DFT results

Task: estimate the harmonic transition-state theory on r2SCAN+rVV10//rev-vdW-DF2 result for the elementary step SiH₄* + * → SiH₃* + H* on Mo(111) (remark: the same calculation in rev-vdW-DF2 missed its lab check on barriers; it probably has a faster way to split; no saddle was found on the path).
Answer: log₁₀(k_−1/s⁻¹), reverse step, per site with θ = 1 for each reacting adsorbate, T = 300 °C -4.1 and log10 of the probability of reaction per surface impingement from the gas at 300 °C 0.0